Computed values

At the r²SCAN level, an O atom (bonded to 4 In at 2.10 to 2.31 Å) in amorphous In-Zn oxide (In:Zn = 1:1) (defect-free, quenched sample 3) (remark: such values missed their lab check; a learned potential made the glass) shows a ¹⁷O quadrupole coupling C_Q (eQV_zz/h) of 5.70 MHz and an asymmetry parameter of the nuclear quadrupole interaction of 0.38.
At the r2SCAN + SOC level, HfGa (Pbcm) (r2SCAN structure, axes c < b < a) shows a G/A (ballistic) across (111) of 0.291 ×10¹⁵ S/m².